crystal & symmetry & case & method & remark & result \\
\hline
diamond-cubic Ge & #227 & point defect Re$_\text{Ge}$, net spin 1 μB at charge 0 and 0 μB at charge -1 & DFT (r2SCAN) & one charge would lose its carrier to a band & total mass-weighted distortion ΔQ (0/-1) 0.92 amu^½ Å; largest single-atom relaxation between charge states 0 and -1 0.03 angstrom \\
zinc-blende BP & F-43m & Ru on B's site, charge +1, no free-carrier scattering, 1e20 defects/cm³ & HSE06 (partly with r2SCAN force constants) + T-matrix and Boltzmann transport & the same calculation in r2SCAN missed its lab check on dopants that give free carriers; from a small supercell, whose images affect the defect strongly & lattice thermal conductivity κ$_{L}$ at 300 K in the mass-only approximation for defect scattering 159 W/(m K); κ$_{lat}$ at 300 K with the defect modeled as a pure force-constant perturbation 298 W/(m K) \\
elementary step CH2CHC(O)CHCC* + * → CHCHC(O)CHCC* + H* on Rh(211) & - & - & rev-vdW-DF2 & not checked against measurements & Δ$_{r}$E for separately adsorbed species 0.11 eV \\
CH$_{2}$NHC(ads) → CHNHC(ads) + H(ads) on the Ir(111) surface & - & - & rev-vdW-DF2 & - & d$_{TS}$(C-H), breaking bond 1.52 angstrom; magnitude of the imaginary vibrational wavenumber at the saddle point, slab kept rigid 869 cm^-1; Q$_{ads}$^TS (Bader, net) -0.28 e; zero-point energy contribution to the forward activation barrier -0.18 eV \\
non-crystalline Al$_{2}$O$_{3}$ with 7.2 surface OH groups per square nanometer & - & reaction O-H* + BCl3 → O-BCl2* + HCl, 1.11 nm² cell & optB88-vdW//r2SCAN+rVV10 & not checked against measurements; one patch of a glass that a learned potential made; the slab has a lower form & overall reaction energy, separated reactants to separated products (annealed surface) -1.20 eV \\
CuAl2 & I4/mcm & Ge on Al's site & PBEsol on r2SCAN geometries & not checked against measurements & Ge impurity formation energy, referenced to bulk Ge and bulk Al 0.27 eV \\
F impurity at the coincidence interface of (111)-oriented Cu and (0001)-oriented Ru & - & substituting on the most open Cu site, one solute atom per 0.72 nm², matched at 13:12 surface cells, rotated by 16.1°, Ru strained by -2.7% and -2.7% & DFT (r2SCAN) & not checked against measurements; an idealized interface, with no sites tried inside the Ru & segregation energy ΔE$_{seg}$ from a bulk Cu substitutional site (negative if bound) -0.54 eV \\
W(110) (clean surface) & - & reaction MoCl5 → MoCl4* + Cl* at a full inhibitor layer of pyridine (bound by pyridine → C5H4N* + ½ H2; 4.7 per nm²), 1.48 nm² cell, gas at 10 Pa & transition-state theory on rev-vdW-DF2//r2SCAN+rVV10 & not checked against measurements; each molecule is taken to wait as the bound ion; from a constrained structure, not a true saddle; the adsorbed precursor is ionized, so this holds only at about one per cell; the inhibitors move aside, over an unknown barrier; the top may be a constrained point on the way into the layer; with estimated vibrations & Arrhenius E$_{a}$ of the reaction from the adsorbed state at 400 °C 1.01 eV; base-10 logarithm of the unimolecular rate constant from the adsorbed state in s⁻¹ at 400 °C 4.6; log10 of the forward rate per site in s⁻¹ at 400 °C, ignoring the reverse reaction 3.8 \\
bond-breaking step Al(N(CH$_{3}$)$_{2}$)Cl$_{2}$_ads → Al(N(CH$_{3}$)$_{2}$)Cl_ads + Cl_ads on the Al/Ni-terminated NiAl(110) slab & - & - & RPBE//rev-vdW-DF2 & this method puts whole depositions too far uphill & Δ$_{r}$E for separately adsorbed species 0.37 eV \\
monoclinic HfO$_{2}$ & - & Sn$_\text{Hf}$–C$_\text{O}$ complex, charge +4, at a 3-fold site of O, C1 symmetry, local vibrational mode: the 2nd highest of 3 & RPBE at r2SCAN's lattice & its lab check passed, but had no case like this & harm. freq. 1328 cm^-1 \\
short-circuited TiN(111)/Hf$_{0.5}$Zr$_{0.5}$O$_{2}$(001)/TiN(111) capacitor with a polar Pca2_1 film and Ti-terminated electrodes & - & 8 cation planes thick, ordered alloy, rock-salt TiN strained to fit the film, abrupt single-domain model, polarization counted from cubic fluorite, with 1 O removed for each outermost cation at its top interface, polarized away from the top interface & TASK on r2SCAN+rVV10 geometries & the same calculation in HSE06 missed its lab check; the film became distorted at an interface & φ$_{Bn}$ at the interface where P points from the electrode into the film 1.34 eV; electron injection barrier at the electrode to which the polarization points 0.65 eV; hole Schottky barrier height with polarization pointing away from the interface 3.97 eV; hole SBH at the interface on the head side of the polarization vector 4.66 eV \\
the reaction HCOOH* → CHOH* + O* on Ru(0001) precovered with 1.3 (EtCp) per nm² & - & 1.59 nm² cell & harmonic transition-state theory on rev-vdW-DF2 & this method missed its lab check on clean surfaces' barriers; an adsorbed state may be short-lived & common logarithm of the rate constant of the back reaction in s⁻¹ per site, at 300 °C and unit coverages 2.6 \\
a-InGaZnO (In:Ga:Zn = 1:3:2) & - & O atom (bonded to 1 In, 1 Ga and 1 Zn; 2.59 Å from the defect) at an O vacancy (charge 0; the missing O was bonded to 3 In and 1 Ga; nearest metals Ga at 1.7 Å, In at 2.2 Å, In at 2.5 Å, In at 2.6 Å and Zn at 3.1 Å) & LAK on r2SCAN geometries & such values missed their lab check; a learned potential made the glass & ¹⁷O C_Q 5.20 MHz \\
gaseous Nb(O)H3 & - & name: trihydridooxoniobium & ωB97M-V without VV10//ωB97X-D3(BJ) & - & dipole moment μ 2.30 D \\
N_O defect in a-In-Ga-Zn-O with a cation ratio of In:Ga:Zn = 5:1:3 & - & at an O site originally bonded to In at 2.07 Å, Zn at 2.15 Å, In at 2.23 Å, In at 2.34 Å, Fermi level at the conduction band minimum, against ½N2 and ½O2 & HSE06 (relaxed in HSE06) & a learned potential made the glass; not checked against measurements, and a related check on crystals missed; one site in one model; may include the glass's own relaxation & formation energy at charge +1 5.20 eV; formation energy at charge 0 4.47 eV; formation energy at charge -1 4.29 eV \\
homogeneous gas reaction in which NbF$_{5}$ and SiH$_{2}$I$_{2}$ swap ligands to yield NbF$_{4}$I and SiH$_{2}$FI & - & - & ωB97M-V//ωB97X-D3(BJ) & - & Eckart transmission coefficient for the highest-energy transition state at 100 °C 1; Eckart transmission coefficient for the highest-energy transition state at 200 °C 1; Eckart transmission coefficient for the highest-energy transition state at 300 °C 1; Eckart transmission coefficient for the highest-energy transition state at 400 °C 1 \\
O vacancy near the SiO$_{2}$/strained-Si$_{0.75}$Ge$_{0.25}$(110) interface, strain set by Si & - & 4.7 Å into the amorphous SiO2 from interface 2, at a site bonded to 2 Si & hybrid DFT (HSE06) & one site in one model; one charge is only metastable; this method missed its lab check; includes rebonding & mass-weighted distortion ΔQ (+2/0) 19.7 amu^½ Å \\
amorphous In-Ga-Zn oxide (In:Ga:Zn = 3:1:2) & - & In atom (bonded to 6 O; 2.62 Å from the defect) at interstitial H (charge +1; as a hydroxyl; nearest metals Zn at 2.3 Å, Zn at 2.5 Å, Zn at 2.5 Å, In at 2.6 Å and In at 2.7 Å) & HSE06 on r2SCAN geometries & such values missed their lab check, which had only other elements; a learned potential made the glass & ¹¹⁵In C_Q -141 MHz \\
the gas-phase dissociative ionization e⁻ + InEtCl → InCl + C2H5⁺ + 2 e⁻ & - & - & CCSD(T)//ωB97X-D3(BJ) & not checked against measurements & minimum energy thermochemically required for the reaction at 0 K 8.50 eV \\
[Zr(C$_{2}$H$_{3}$O$_{2}$)(OH)(H$_{2}$O)$_{6}$]2+ in water & - & dodecahedral, singlet, ligand bound by 1 carboxyl O; ligand, in any protonation state: acetate & ωB97M-V/SMD//B3LYP-D4 with no outer waters & - & IAO-derived charge on the zirconium atom 1.79 e; intrinsic atomic orbital charge on the acetate ligand -0.50 e; mean IAO fragment charge per aquo ligand 0.19 e; IAO charge on the hydroxide ligand -0.41 e; intrinsic atomic orbital (IAO) charge of the most positive hydrogen 0.445 e \\
Ti(N(CH3)2)3Cp adsorbed on Al-terminated γ-TiAl(110) & - & - & RPBE//rev-vdW-DF2 & the same calculation in rev-vdW-DF2 missed its lab check & formation energy referenced to the free CpTi(N(CH$_{3}$)$_{2}$)3 molecule 0.54 eV; formation energy taking Ti(s), CH$_{4}$(g), NH$_{3}$(g) and H$_{2}$(g) as the reference states 12.36 eV \\
gaseous CH3CCH & - & 10 Pa in 100 Pa of N2 & unimolecular rate theory on CCSD(T)//PBE0-D3(BJ) & the same calculation in ωB97M-V missed its lab check on main-group rates; faster routes may be missing & common logarithm of the upper bound to the total one-step unimolecular thermal decomposition rate in s⁻¹ at 100 °C -36.7; common logarithm of the upper bound to the total one-step unimolecular thermal decomposition rate in s⁻¹ at 200 °C -25.5; common logarithm of the upper bound to the total one-step unimolecular thermal decomposition rate in s⁻¹ at 300 °C -18.3; common logarithm of the upper bound to the total one-step unimolecular thermal decomposition rate in s⁻¹ at 400 °C -13.3 \\
4H-SiC & - & point defect Gd$_\text{Si}$, 4H polytype, quasi-cubic (k) Si site, charge -1, no free-carrier scattering, averaged over directions & HSE06 (partly with r2SCAN force constants) + T-matrix and Boltzmann transport & the same calculation in r2SCAN missed its lab check on dopants that give free carriers; the defect's scattering is probably a little low; from a small supercell, whose images affect the defect strongly & critical defect density n$_{c}$ for a 10% loss of lattice thermal conductivity (LTC) at 300 K 1.5e+18 per cm³; critical defect density n$_{c}$ for a 50% loss of lattice thermal conductivity (LTC) at 300 K 2.8e+19 per cm³ \\
a-InGaZnO (In:Ga:Zn = 2:2:1) & - & O atom (bonded to 2 In and 2 Ga at 1.90 to 2.28 Å), defect-free, quenched sample 6 & DFT (r2SCAN) & such values missed their lab check; a learned potential made the glass & ¹⁷O C_Q 2.78 MHz; quadrupole asymmetry parameter η 0.76 \\
OH-terminated α-cristobalite SiO$_{2}$(101), 4.9 single SiOH/nm² & - & reaction O-SiMe3* + H2O2 → O-SiMe2(OMe)* + H2O (oxidant's insertion; following O-H* + SiMe3(NMe2) → O-SiMe3* + HNMe2; the grafted Si is bonded to one O of the surface), 1.63 nm² cell & r2SCAN+rVV10 & - & lower bound on the TS imaginary frequency 358 cm^-1 \\
wurtzite AlN with a Sc cation site fraction of 25% and every dopant column along c fully occupied & - & stress-free, Al36Sc12N48 cell, uniform polarization reversal through the layered hexagonal structure & DFT (r2SCAN) & the same calculation in r2SCAN+rVV10 missed its lab check; real films switch at far lower fields & intrinsic coercive field for forward switching, from the steepest slope of the energy path 21.5 MV/cm; backward intrinsic coercive field (maximum-slope estimate from the switching path) 21.2 MV/cm \\
the gas-phase ion-pair formation e⁻ + SbH2(NCO) → SbH(NCO)⁺ + H⁻ + e⁻ & - & - & PBE0-D3(BJ)//ωB97X-D3(BJ) & not checked against measurements & minimum energy thermochemically required for the reaction at 0 K 10.32 eV \\
electron-impact ion-pair formation from gas-phase Mg(O$_{2}$CH)$_{2}$ yielding Mg(O$_{2}$CH)⁺ and O$_{2}$CH⁻ & - & - & CCSD(T)//ωB97X-D3(BJ) & not checked against measurements & minimum energy thermochemically required for the reaction at 0 K 9.17 eV \\
gas-phase ligand exchange Rh(CH2CHCHCH2)Cp + Al(CH3)3 → Rh(CH2CHCHCH2)(CH3) + Al(CH3)2Cp & - & - & ωB97M-V//ωB97X-D3(BJ) & not checked against measurements & 298 K reaction enthalpy 183.4 kJ/mol; reaction Gibbs free energy (T = 100 °C, p = 1 bar) 172.0 kJ/mol; reaction Gibbs free energy (T = 200 °C, p = 1 bar) 168.8 kJ/mol; reaction Gibbs free energy (T = 300 °C, p = 1 bar) 165.6 kJ/mol; reaction Gibbs free energy (T = 400 °C, p = 1 bar) 162.3 kJ/mol \\
gaseous MnF⁻ & - & sextet, anion of: manganese monofluoride & ωB97X-D3(BJ) & - & Mn-F internuclear distance 1.908 angstrom \\
free pair of neutral hydrogen and tantalum atoms & - & lowest electronic state found, head-on collision, by centre-of-mass energy & scalar-relativistic ωB97M-V & not checked against measurements; lacks spin-orbit coupling, which matters here & internuclear separation at closest approach for E = 1 eV 1.228 angstrom; internuclear separation at closest approach for E = 3 eV 1.140 angstrom; internuclear separation at closest approach for E = 10 eV 0.968 angstrom; internuclear separation at closest approach for E = 30 eV 0.764 angstrom; internuclear separation at closest approach for E = 100 eV 0.542 angstrom \\
gas-phase reaction Ru(chd)(CO)2 + Si(OH)(CH3)(OSiH3)2 → RuH(OSi(CH3)(OSiH3)2)(chd)(CO)2 & - & second reactant: a molecular model of a silanol beside a methyl; surface modeled: a low-k organosilicate; chd: 1,3-cyclohexadiene & r2SCAN-D4//ωB97X-D3(BJ) & not checked against measurements; part of the path wasn't followed, so the barrier may be higher & enthalpy of the singlet transition state relative to the separated reactants at 298 K 54.2 kJ/mol \\